DFT results

| formula | space group | case | theory | remark | result |
|---|---|---|---|---|---|
| Mo1 P1 | P-6m2, hexagonal | self-supporting film (orientation (0001), thickness 4.93 nm), 31 atomic layers, both faces Mo-terminated, 300 K, current along [1-100] | RPBE on rescaled r²SCAN geometries | not checked against measurements | ballistic conductance per width (Fermi level shifted by -0.2 eV) 37.5 G₀/nm; ballistic conductance per width (Fermi level shifted by -0.1 eV) 37.9 G₀/nm; ballistic conductance per width (Fermi level shifted by +0.1 eV) 35.7 G₀/nm; ballistic conductance per width (Fermi level shifted by +0.2 eV) 35.1 G₀/nm |
| gas-phase protolysis Ir(EtCp)(cod) + HCOOH → Ir(HCOO)(cod) + EtCpH | - | EtCpH: 1-ethylcyclopentadiene, cod: 1,5-cyclooctadiene | PW6B95-D3(BJ)//ωB97X-D3(BJ) | the same calculation in ωB97M-V missed its lab check on activation energies | activation enthalpy at 298 K (from separated reactants, singlet path) 104.4 kJ/mol |
| B-doped zinc-blende AlN (8.33% of cations replaced) | - | stress-free, one quasi-random Al44B4N48 cell | HSE06 on r²SCAN+rVV10 geometries | not checked against measurements | highest filled level relative to the wurtzite phase's (aligned at the anions) -0.12 eV; lowest empty level relative to the wurtzite phase's (aligned at the anions) -1.39 eV |
| TaF5/TaSi2(10-12) (Si-terminated) | - | - | r²SCAN+rVV10//rev-vdW-DF2 | the same calculation in rev-vdW-DF2 missed its lab check | adsorption energy (negative if bound) -0.92 eV; formation energy (against Ta(s), HF(g) and H2(g)) -6.54 eV |